Calculated properties

Compound  Symmetry  Case  Theory  Remark  Result
SiO₂(101) surface (α-cristobalite) bearing 4.9 OH/nm² as single silanols  -  reaction O-SiMe3* + O → O-SiMe2(CH2)* + OH (hydrogen abstraction by a radical; following O-H* + SiMe3(NMe2) → O-SiMe3* + HNMe2; the grafted Si is bonded to one O of the surface), 1.63 nm² cell  HSE06-D3(BJ)//r2SCAN+rVV10  not checked against measurements  E_a from the adsorbed state 0.17 eV; transition state energy with respect to the isolated reactants 0.17 eV; energy barrier of the reverse surface reaction, from adsorbed products 0.32 eV; max(E_j − E_i) over all states i and later states j of the reaction path, including the desorbed state 0.17 eV
Langmuir–Hinshelwood step SiCH₃* + H* → CH₄* + Si* on Si-terminated tetragonal WSi₂(112)  -  -  r2SCAN+rVV10//rev-vdW-DF2  not checked against measurements  Δ_rE for separately adsorbed species 0.68 eV
low-density a-InGaZnO₄ (ρ = 5.24 g/cm³)  -  O atom (bonded to 2 In and 1 Ga at 1.82 to 2.14 Å), defect-free, quenched sample 7  HSE06 on r2SCAN geometries  such values missed their lab check; a learned potential made the glass  C_Q(¹⁷O) 6.13 MHz
Hf(OiPr)4 adsorbed on β-Si3N4(0001) with 6.0 NH2 and 6.0 NH per nm²  -  coverage 0.67 per nm², intact  r2SCAN+rVV10  -  surface deformation energy 0.32 eV; adsorbate preparation energy 0.58 eV; interaction energy of the deformed adsorbate and surface -2.35 eV; adsorption energy contribution from nonlocal vdW correlation -0.81 eV
bare monoclinic HfO2(-111)  -  C atom (bonded to 3 H and C; 2.3 Å above the adsorbate-free surface's top heavy atom) of intact adsorbed AlEt3, coverage 0.76 per nm²  r2SCAN on r2SCAN+rVV10 geometries  -  Bader effective charge of carbon in the ground state 0.04 e; QTAIM charge of C in the presence of the core hole, including the hole's charge -1.07 e; gain in QTAIM electron population of the adsorbate due to the core hole (exaggerates the charge transfer) 0.09
single nickel adatom on the clean (100) surface of germanium with a p(2×2) buckled-dimer reconstruction  -  including any reaction with the surface  DFT (PBEsol)  the same calculation in r2SCAN+rVV10 missed its lab check; an atom lies within the surface; it reacts with the surface, and a lower structure may well be missing  binding energy relative to the free atom (positive = bound) 4.81 eV
cyclo[C(CH3)(SiI)CHCHCHCH] adsorbed on Si-terminated ZrSi2(021) (axes c < a < b)  -  -  rev-vdW-DF2  this method missed its lab check  formation energy relative to CH₄(g), SiH₄(g), HI(g) and H₂(g) 4.37 eV
amorphous In-Ga-Zn oxide (In:Ga:Zn = 5:1:6)  -  O atom (bonded to 1 Ga and 3 Zn; to 3 Zn without the defect; 2.78 Å from the defect) at interstitial H (charge -1; as H on metal; nearest metals Zn at 1.7 Å, In at 2.0 Å, In at 2.6 Å, Zn at 3.0 Å and Ga at 3.1 Å)  r2SCAN meta-GGA  not checked against measurements; a learned potential made the glass; usually not the lowest form at this charge; without the cell's charged background, about 0.2 eV higher per unit of positive charge; with the core hole its sign may differ  O 1s XPS binding energy shift (initial-state approximation) referenced to the mean of all O sites in the defect-free film -0.29 eV; initial-state O 1s core-level shift (CLS) from the same atom's binding energy in the pristine structure 0.43 eV
the reaction CH2C(C)CH* → CH2CC* + CH* on Ru(10-11)  -  -  harmonic transition-state theory on r2SCAN+rVV10//rev-vdW-DF2  the same calculation in rev-vdW-DF2 missed its lab check on barriers  log10 of the forward rate constant in s⁻¹ at 200 °C 6.5; log10 of the forward rate constant in s⁻¹ at 300 °C 7.7; log10 of the forward rate constant in s⁻¹ at 400 °C 8.6; log10 of the site-normalized backward rate constant in s⁻¹ at unit coverages, 300 °C -1.3
Ce-substituted Pca2₁ HfO₂, 6.25% of cation sites  -  clamped to the polar phase's (001) plane at +2% biaxial strain, in its own lowest orientation, one quasi-random Hf30Ce2O64 cell  r2SCAN+rVV10  -  ECN(Ce) 6.7; mean bond length around Ce 2.273 angstrom; ECN(Hf) 6.6; mean bond length around Hf 2.141 angstrom; ECN(O) 3.3; mean bond length around O 2.147 angstrom
RuTi  Pm-3m, No. 221  vacancy-assisted Cu migration, on Ti's site, paired with a vacancy of Ti  PBEsol on r2SCAN geometries  not checked against measurements; an upper bound; activation energies built on it missed their lab check  migration barrier in all three dimensions 2.68 eV; highest transition-state energy among the impurity hops, referenced to the ground-state impurity–vacancy complex 2.13 eV
RuAl  Pm-3m  Fe migration by the vacancy mechanism, on Ru's site, paired with a vacancy of Ru  PBEsol on r2SCAN geometries  the same calculation in r2SCAN missed its lab check; an upper bound  Q at fixed vacancy concentration 2.30 eV
C  Fd-3m, No. 227  Cl_C defect, charge +1  r2SCAN meta-GGA  -  Cl off-site displacement Δr 0.33 angstrom
HBr adsorbed on a free monolayer of MoS2  -  coverage 0.72 per nm², intact  rev-vdW-DF2//r2SCAN+rVV10  not checked against measurements  adsorption energy (negative if bound) -0.18 eV
bare molybdenum(110)  -  diethylzinc adsorbed on a full inhibitor layer of (dimethylamino)trimethylsilane (bound by SiMe3(NMe2) → SiC5H14N* + ½ H2; 2.0 per nm²), 1.54 nm² cell  transition-state theory on r2SCAN+rVV10  not checked against measurements; the adsorbed precursor has a lower state, perhaps behind a barrier; the inhibitors move aside, over an unknown barrier; with estimated vibrations  Arrhenius activation energy of molecular desorption at 250 °C 1.19 eV; log10 of the pre-exponential for desorption of the adsorbed molecule without reaction, in s⁻¹, at 250 °C 17.0; log10 of the molecular desorption rate constant in s⁻¹ at 150 °C 2.8; log10 of the molecular desorption rate constant in s⁻¹ at 250 °C 5.6; log10 of the molecular desorption rate constant in s⁻¹ at 350 °C 7.4
hydroxylated monoclinic ZrO2(-111), with 4.5 bridging OH per nm²  -  reaction [C5H7O2]* + Ru(tmm)(CO)3 → [C5H7O2]Ru(tmm)(CO)2* + CO (Ru(tmm)(CO)3 = tricarbonyl(trimethylenemethane)ruthenium) at a full inhibitor layer of acetylacetone (enol) (bound by Hacac + OH* → C5H7O2* + H2O; 3.0 per nm²), 1.33 nm² cell, gas at 10 Pa  transition-state theory on HSE06-D3(BJ)//r2SCAN+rVV10  not checked against measurements; from a constrained structure, not a true saddle; the final products' energy is unknown; with estimated vibrations  log10(net TOF / s⁻¹) at 150 °C, without competing reactions -56.5; log10(net TOF / s⁻¹) at 250 °C, without competing reactions -45.8; log10(net TOF / s⁻¹) at 350 °C, without competing reactions -38.5
reactant complex of the gas-phase abstraction Ru(dmpd)2 + H → Ru(CH3C(CH2)CHC(CH2)CH2)(dmpd) + H2  -  doublet; dmpd: 2,4-dimethylpentadienyl  r2SCAN-D4//ωB97X-D3(BJ)  not checked against measurements  H(298 K) − ΣH(free reactants, 298 K) -81.9 kJ mol⁻¹
gas-phase dissociation SiEt2Cl2 → SiEt2Cl + Cl  -  -  PBE0-D3(BJ)//ωB97X-D3(BJ)  not checked against measurements  BDE(0 K) 4.85 eV
amorphous Al₂O₃ with 7.2 OH/nm²  -  reaction C8H17S* + H* → OctSH at a full inhibitor layer of 1-octanethiol (bound by OctSH + OH* → C8H17S* + H2O; 4.5 per nm²), 1.11 nm² cell  transition-state theory on optB88-vdW//r2SCAN+rVV10  r2SCAN+rVV10 missed its lab check on layers' densities and losses; one patch of a glass that a learned potential made; the slab has a lower form  Arrhenius activation energy for desorption of the gaseous product at 250 °C 1.49 eV; base-10 logarithm of the product desorption rate constant in s⁻¹ at 250 °C 6.1
fluorine-on-oxygen substitutional defect in amorphous indium-gallium-zinc oxide (In:Ga:Zn molar ratio of 4:1:1)  -  at an O site originally bonded to In at 2.07 Å, In at 2.10 Å, In at 2.23 Å, Fermi level at the conduction band minimum, against ½F2 and ½O2  r2SCAN meta-GGA  a learned potential made the glass; not checked against measurements; one site in one model  formation energy in charge state +1 -1.94 eV
4H-SiC  -  Ag_Si defect, on the hexagonal site of Si, net spin 2 μB at charge +1 and 3 μB at charge 0  r2SCAN meta-GGA  such energies were too low in their lab check  vertical emission energy for radiative capture of an electron by the defect in charge state +1 2.32 eV; vertical valence-band-to-defect transition energy, initial charge +1 0.29 eV
c-In₂O₃  -  Cu_In defect, charge -1, spin 1/2, on the In site with 6 O at a mean 2.19 Å, about C2 symmetry, nucleus: In with 6 O at 2.13 to 2.23 Å, 3.72 Å from the atom with the most spin, mean of 2 alike  HSE06 hybrid DFT  -  indium-115 quadrupole coupling constant eQV_zz/h 112 MHz; EFG asymmetry parameter η 0.86; net spin within the atom's Voronoi cell 0.001 electrons
substitutional Al_Ti in the a-HfO₂-based stack between TiN(001) electrodes, O excess 5.2 nm⁻²  -  0.9 Å from the electrode's outer plane at interface 1, at a site bonded to 5 N + 1 O, 8.6×10¹³ per cm²  HSE06 hybrid DFT  one site in one model; the defect moves or rebonds away from this site; includes another atom's leaving its site  Q_Bader(Al) 2.53 e
gas-phase dissociative ionization e⁻ + ZrEtCl → ZrCl + C2H5⁺ + 2 e⁻  -  -  r2SCAN-D4//ωB97X-D3(BJ)  not checked against measurements; a ground state's spin is unsure  0 K thermochemical threshold energy 11.06 eV